Calculated properties

With PET-OMAD-S (machine-learned potential), we obtain for NaAlS2 [I-42d] an elastic constant C44 of 21.34 GPa, a Poisson's ratio (Hill average) of 0.320, a longitudinal speed of sound in a polycrystal of 4.980 km/s, a transverse speed of sound in a polycrystal of 2.560 km/s and an elastic Debye temperature of 303.2 K.
With Stillinger-Weber (force field), we obtain for Zn4SSeTe2 [R3m] an elastic constant C44 of 27.24 GPa, a Poisson's ratio (Hill average) of 0.325, a longitudinal speed of sound in a polycrystal of 5.008 km/s, a transverse speed of sound in a polycrystal of 2.552 km/s and an elastic Debye temperature of 291.4 K.
With PET-MAD-S 1.6 (machine-learned potential), we obtain for yttrium hafnium nitride (YHf2N3) [I4/mmm, tetragonal] an elastic constant C44 of 127.3 GPa, a Poisson's ratio (Hill average) of 0.205, a longitudinal speed of sound in a polycrystal of 6.069 km/s, a transverse speed of sound in a polycrystal of 3.698 km/s and an elastic Debye temperature of 523.2 K.
With PET-OMat-S (machine-learned potential), we obtain for MoWSi2C4 [P3m1, trigonal] an elastic constant C44 of 21.63 GPa and a Poisson's ratio (Hill average) of 0.380.
Calculations on CsRb2Cl3 [P-3m1] with PET-MAD-S 1.6 (machine-learned potential) yield an elastic constant C44 of 12.71 GPa, a Poisson's ratio (Hill average) of 0.275, a longitudinal speed of sound in a polycrystal of 2.990 km/s, a transverse speed of sound in a polycrystal of 1.665 km/s and an elastic Debye temperature of 163.8 K.
With Stillinger-Weber (force field), we obtain for Cd4SSe2Te [R3m, rhombohedral] an elastic constant C44 of 27.06 GPa, a Poisson's ratio (Hill average) of 0.265, a longitudinal speed of sound in a polycrystal of 3.977 km/s, a transverse speed of sound in a polycrystal of 2.249 km/s and an elastic Debye temperature of 244.1 K.
With HSE06 hybrid DFT, we obtain for barium nickel bromide (BaNiBr6) [R-3m, rhombohedral] an elastic constant C44 of 8.93 GPa, a Poisson's ratio (Hill average) of 0.276, a longitudinal speed of sound in a polycrystal of 1.967 km/s, a transverse speed of sound in a polycrystal of 1.094 km/s and an elastic Debye temperature of 115.0 K.
With DFT (PBEsol), we obtain for iron scandium fluoride (FeScF6) [R-3, rhombohedral] an elastic constant C44 of 27.93 GPa, a largest spin moment on one atom of 4.066 μB, a Poisson's ratio (Hill average) of -0.088, a longitudinal speed of sound in a polycrystal of 3.919 km/s, a transverse speed of sound in a polycrystal of 2.881 km/s and an elastic Debye temperature of 376.8 K.